Computed values

Calculations on the bilayer with SnSe2 below and ZrSSe above, AbC AcB stacking, ZrSSe layered S-Zr-Se from the bottom (stacking order: bottom → top, anions: uppercase, in-plane lattices: strained to match) with DFT-LDA (remark: not checked against measurements) yield a VBM relative to the vacuum level above of -6.065 eV and an EC − E_vac,top of -5.555 eV.
Calculations on a bilayer of BiTeCl (Cl-Bi-Te from the bottom) on BiTeCl (Te-Bi-Cl from the bottom) in AbC AcB stacking (sites lettered from the bottom, anions in capitals) with optB86b-vdW (remark: not checked against measurements) yield a VBM relative to the vacuum level above of -5.952 eV and an EC − E_vac,top of -4.214 eV.
Calculations on a bilayer of GaSe-type In2SSe (S-In-In-Se from the bottom) on GaSe-type In2SSe (Se-In-In-S from the bottom) in AbbA BaaB stacking (sites lettered from the bottom, anions in capitals) with rev-vdW-DF2 with spin-orbit coupling (remark: not checked against measurements) yield an E_VBM − E_vac(top) at 0.17 of the way from Γ to M of -5.963 eV, a VBM weight on layer 1 from the bottom of 50 %, a VBM weight on layer 2 from the bottom of 50 %, an E_CBM at Γ w.r.t. the vacuum above the top surface of -4.813 eV, a proportion of the conduction-band-edge state localised in layer 1 from the bottom of 50 % and a proportion of the conduction-band-edge state localised in layer 2 from the bottom of 50 %.
With optB86b-vdW, we obtain for an AbC AbC-stacked parallel CdCl2-on-SnSe2 heterobilayer (stacking order: bottom → top, anions: uppercase, in-plane lattices: strained to match) (remark: not checked against measurements) a VBM relative to the vacuum level above of -6.028 eV and an EC − E_vac,top of -5.301 eV.
Calculations on a bilayer of ZrSSe (S-Zr-Se from the bottom) on GaSe in AbbA BcA stacking (sites lettered from the bottom, anions in capitals, strained to a common lattice) with HSE06 on r2SCAN+rVV10 geometries (remark: not checked against measurements) yield a valence band maximum with respect to the top-side vacuum level, at 0.18 of the Γ→K distance of -6.302 eV, a VBM weight on layer 1 from the bottom of 89 %, a VBM weight on layer 2 from the bottom of 11 %, an E_CBM(M) − E_vac (top side) of -5.028 eV, a proportion of the conduction-band-edge state localised in layer 1 from the bottom of 1 % and a proportion of the conduction-band-edge state localised in layer 2 from the bottom of 99 %.
Calculations on the bilayer with HfSe2 below and SnSSe above, AbC AcB stacking, SnSSe layered Se-Sn-S from the bottom (stacking order: bottom → top, anions: uppercase, in-plane lattices: strained to match) with HSE06 on r2SCAN+rVV10 geometries (remark: not checked against measurements) yield a valence band maximum at the Γ point with respect to the top-surface vacuum level of -6.383 eV, a VBM weight on layer 1 from the bottom of 99 %, a VBM weight on layer 2 from the bottom of 1 %, an E_CBM(M) − E_vac (top side) of -5.213 eV, a proportion of the conduction-band-edge state localised in layer 1 from the bottom of 9 % and a proportion of the conduction-band-edge state localised in layer 2 from the bottom of 91 %.
Calculations on monolayer MgBr2 on monolayer HfSe2 in antiparallel AbC BaC stacking (stacking order: bottom → top, anions: uppercase, in-plane lattices: strained to match) with DFT-LDA (remark: not checked against measurements) yield a VBM relative to the vacuum level above of -5.557 eV and an EC − E_vac,top of -5.169 eV.
Calculations on a bilayer of H-WSeTe (Se-W-Te from the bottom) in AbA BaB stacking (bottom-up stacking notation, uppercase anions) with DFT-LDA (remark: not checked against measurements) yield a VBM relative to the vacuum level above of -4.352 eV and an EC − E_vac,top of -3.458 eV.
Calculations on monolayer boron phosphide on a polar monolayer of CuInP2Se6 (2×2 on 1×1 cells, the polar layer strained to fit, the polar layer's dipole towards boron phosphide, which lies on its side with the Cu) with r2SCAN+rVV10 (remark: not checked against measurements) yield a VBM relative to the vacuum level above, at K of the folded supercell Brillouin zone of -5.320 eV, a VBM weight on layer 1 from the bottom of 10 %, a VBM weight on layer 2 from the bottom of 90 %, a conduction band minimum relative to the vacuum above (at K in the supercell's folded zone) of -4.276 eV, a proportion of the conduction-band-edge state localised in layer 1 from the bottom of 9 % and a proportion of the conduction-band-edge state localised in layer 2 from the bottom of 91 %.
With rev-vdW-DF2 with spin-orbit coupling, we obtain for a ZrS2-supported ZrSSe layer (S-Zr-Se bottom to top) in AbC AbC registry (stacking order: bottom → top, anions: uppercase, in-plane lattices: strained to match) (remark: not checked against measurements) a valence band maximum at the Γ point with respect to the top-surface vacuum level of -5.834 eV, a VBM weight on layer 1 from the bottom of 0.00 %, a VBM weight on layer 2 from the bottom of 100 %, an E_CBM(M) − E_vac (top side) of -5.492 eV, a proportion of the conduction-band-edge state localised in layer 1 from the bottom of 77 % and a proportion of the conduction-band-edge state localised in layer 2 from the bottom of 23 %.
Calculations on a bilayer of ZrSSe (S-Zr-Se from the bottom) in AbC AcB stacking (bottom-up stacking notation, uppercase anions) with r2SCAN+rVV10 (remark: not checked against measurements) yield a valence band maximum at the Γ point with respect to the top-surface vacuum level of -6.252 eV, a VBM weight on layer 1 from the bottom of 25 %, a VBM weight on layer 2 from the bottom of 75 %, an E_CBM(M) − E_vac (top side) of -5.242 eV, a proportion of the conduction-band-edge state localised in layer 1 from the bottom of 70 % and a proportion of the conduction-band-edge state localised in layer 2 from the bottom of 30 %.
With rev-vdW-DF2 with spin-orbit coupling, we obtain for an untwisted (0°) GaS bilayer with AbbA BccB interlayer registry (in-plane lattice strained -2% along both axes, site letters run upward, cations lowercase and anions uppercase) (remark: not checked against measurements) a valence band maximum with respect to the top-side vacuum level, at 0.20 of the Γ→K distance of -6.269 eV, a VBM weight on layer 1 from the bottom of 49 %, a VBM weight on layer 2 from the bottom of 51 %, an E_CBM(M) − E_vac (top side) of -4.024 eV, a proportion of the conduction-band-edge state localised in layer 1 from the bottom of 53 % and a proportion of the conduction-band-edge state localised in layer 2 from the bottom of 47 %.
With optB86b-vdW, we obtain for parallel-stacked bilayer MoSi2N4 (AbBcBbA BcCaCcB) (in-plane lattice strained -4% along both axes, site letters run upward, cations lowercase and anions uppercase) (remark: not checked against measurements) a VBM relative to the vacuum level above of -5.966 eV and an EC − E_vac,top of -3.349 eV.
Calculations on an AbC AbC-stacked parallel MgCl2-on-SnS2 heterobilayer (stacking order: bottom → top, anions: uppercase, in-plane lattices: strained to match) with rev-vdW-DF2 with spin-orbit coupling (remark: not checked against measurements) yield an E_VBM − E_vac(top) at 0.28 of the way from Γ to M of -6.791 eV, a VBM weight on layer 1 from the bottom of 100 %, a VBM weight on layer 2 from the bottom of 0.00 %, an E_CBM(M) − E_vac (top side) of -5.303 eV, a proportion of the conduction-band-edge state localised in layer 1 from the bottom of 99 % and a proportion of the conduction-band-edge state localised in layer 2 from the bottom of 1 %.
With PBEsol with spin-orbit coupling, we obtain for a one-layer AgSbP2S6 sheet adopting the CuInP2S6 structure (relaxed from a polar start) (remark: not checked against measurements; another form is lower than the polar one) an E_VBM − E_vac(top) at 0.47 of the way from Γ to M of -5.760 eV and an EC(K) − E_vac,top of -4.212 eV.
Calculations on a bilayer of MoSiGeN4 (N-Si-N-Mo-N-Ge-N from the bottom) on MoSi2N4 in AbBcBbA BaAcAaB stacking (stacking order: bottom → top, anions: uppercase, in-plane lattices: strained to match) with HSE06 on r2SCAN+rVV10 geometries (remark: not checked against measurements) yield a valence band maximum at the Γ point with respect to the top-surface vacuum level of -6.293 eV, a VBM weight on layer 1 from the bottom of 25 %, a VBM weight on layer 2 from the bottom of 75 %, an EC(K) − E_vac,top of -4.210 eV, a proportion of the conduction-band-edge state localised in layer 1 from the bottom of 0.00 % and a proportion of the conduction-band-edge state localised in layer 2 from the bottom of 100 %.